Computed values

CoNiSi2 (010) (Pmn21), 10.3-Å-thick slab by LDA → D(E) averaged from about 0.2 eV below to about 0.2 eV above EF 0.685 states/eV per atom
HfTaNbC3 (110) (I4mm), 9.1-Å-thick slab by rSCAN → D(E) averaged from about 0.2 eV below to about 0.2 eV above EF 0.226 states/eV per atom